First-principles data

La_Hf in monoclinic HfO₂ [P2₁/c] was studied in DD-RSH-CAM, where its nearest-neighbour distance dNN of La (neighbour: O), charge +1 equals 2.22 Å, its distance of the La atom from the lattice site, charge +1 equals 0.13 Å, its nearest-neighbour distance dNN of La (neighbour: O), charge -1 equals 2.23 Å and its distance of the La atom from the lattice site, charge -1 equals 0.12 Å.

Within HSE06, La_Ta in B-Ta₂O₅ is found to have a nearest-neighbour distance dNN of La (neighbour: O), charge +4 of 2.23 Å, a distance of the La atom from the lattice site, charge +4 of 0.58 Å, a nearest-neighbour distance dNN of La (neighbour: O), charge +2 of 2.24 Å, a distance of the La atom from the lattice site, charge +2 of 0.45 Å, a nearest-neighbour distance dNN of La (neighbour: O), charge 0 of 2.25 Å and a distance of the La atom from the lattice site, charge 0 of 0.45 Å.

La_Ce in fluorite CeO₂ was studied in DD-RSH-CAM, where its nearest-neighbour distance dNN of La (neighbour: O), charge +3 equals 2.35 Å, its distance of the La atom from the lattice site, charge +3 equals 0.07 Å, its nearest-neighbour distance dNN of La (neighbour: O), charge +2 equals 2.35 Å, its distance of the La atom from the lattice site, charge +2 equals 0.05 Å, its nearest-neighbour distance dNN of La (neighbour: O), charge +1 equals 2.39 Å and its distance of the La atom from the lattice site, charge +1 equals 0.05 Å.

La_Li in ferroelectric LiNbO₃ [R3c] was studied in r2SCAN, where its nearest-neighbour distance dNN of La (neighbour: O), charge +3 equals 2.26 Å, its distance of the La atom from the lattice site, charge +3 equals 0.57 Å, its nearest-neighbour distance dNN of La (neighbour: O), charge +2 equals 2.26 Å and its distance of the La atom from the lattice site, charge +2 equals 0.56 Å.

Within HSE06, La_Sn in romarchite (SnO) is found to have a nearest-neighbour distance dNN of La (neighbour: O), charge +1 of 2.33 Å and a distance of the La atom from the lattice site, charge +1 of 0.08 Å.

La_Si in sinoite (Si₂ON₂) was studied in r2SCAN, where its nearest-neighbour distance dNN of La (neighbour: O), charge -3 equals 2.18 Å and its distance of the La atom from the lattice site, charge -3 equals 0.89 Å.

Within HSE06, La_Al in YAG (Y₃Al₅O₁₂) [Ia-3d] (on the 16a site with 6 O neighbours at a mean 1.92 Å) (remark: this charge state isn't settled) is found to have a nearest-neighbour distance dNN of La (neighbour: O), charge -1 of 2.29 Å and a distance of the La atom from the lattice site, charge -1 of 0.08 Å.

Within HSE06, La_Ba in tetragonal perovskite BaTiO₃ (remark: the perfect host is probably unstable at 0 K) is found to have a nearest-neighbour distance dNN of La (neighbour: O), charge +1 of 2.53 Å and a distance of the La atom from the lattice site, charge +1 of 0.19 Å.

La on Si's site in HfSiO4 [I41/amd] was studied in HSE06, where its nearest-neighbour distance dNN of La (neighbour: O), charge +3 equals 2.05 Å, its distance of the La atom from the lattice site, charge +3 equals 1.21 Å, its nearest-neighbour distance dNN of La (neighbour: O), charge +2 equals 2.14 Å, its distance of the La atom from the lattice site, charge +2 equals 0.71 Å, its nearest-neighbour distance dNN of La (neighbour: O), charge +1 equals 2.12 Å and its distance of the La atom from the lattice site, charge +1 equals 0.72 Å.

Within DD-RSH-CAM, La_Zr in orthorhombic ZrO₂ [Pca2₁] is found to have a nearest-neighbour distance dNN of La (neighbour: O), charge +1 of 2.31 Å, a distance of the La atom from the lattice site, charge +1 of 0.21 Å, a nearest-neighbour distance dNN of La (neighbour: O), charge -1 of 2.23 Å and a distance of the La atom from the lattice site, charge -1 of 0.13 Å.

Within HSE06, La_Zr in triclinic ordered Hf₀.₅Zr₀.₅O₂ [P-1] (an ordered alloy) is found to have a nearest-neighbour distance dNN of La (neighbour: O), charge +1 of 2.23 Å, a distance of the La atom from the lattice site, charge +1 of 0.22 Å, a nearest-neighbour distance dNN of La (neighbour: O), charge -1 of 2.24 Å and a distance of the La atom from the lattice site, charge -1 of 0.10 Å.

La_Ga in rhombohedral ZnInGaO₄ [R3m] was studied in HSE06, where its nearest-neighbour distance dNN of La (neighbour: O), charge +1 equals 2.21 Å, its distance of the La atom from the lattice site, charge +1 equals 0.15 Å, its nearest-neighbour distance dNN of La (neighbour: O), charge 0 equals 2.21 Å and its distance of the La atom from the lattice site, charge 0 equals 0.10 Å.

Within DD-RSH-CAM, La_Ti in anatase TiO₂ is found to have a nearest-neighbour distance dNN of La (neighbour: O), charge +3 of 2.20 Å, a distance of the La atom from the lattice site, charge +3 of 0.36 Å, a nearest-neighbour distance dNN of La (neighbour: O), charge +1 of 2.23 Å, a distance of the La atom from the lattice site, charge +1 of 0.01 Å, a nearest-neighbour distance dNN of La (neighbour: O), charge -1 of 2.21 Å and a distance of the La atom from the lattice site, charge -1 of 0.02 Å.

Within HSE06, La_Dy in cubic Dy₂O₃ (on the 8a site with 6 O neighbours at a mean 2.28 Å) (remark: this charge state isn't settled) is found to have a nearest-neighbour distance dNN of La (neighbour: O), charge +1 of 2.34 Å, a distance of the La atom from the lattice site, charge +1 of 0.03 Å, a nearest-neighbour distance dNN of La (neighbour: O), charge 0 of 2.37 Å, a distance of the La atom from the lattice site, charge 0 of 0.00 Å, a nearest-neighbour distance dNN of La (neighbour: O), charge -1 of 2.38 Å and a distance of the La atom from the lattice site, charge -1 of 0.14 Å.